The (10-11) face of rhombohedral Al$_{6}$Ge$_{5}$ (R-3c, #167) (Al-terminated, with Al and Ge beneath, from the bulk band edges) was studied in hybrid DFT (HSE06), where its ionization energy equals 4.64 eV.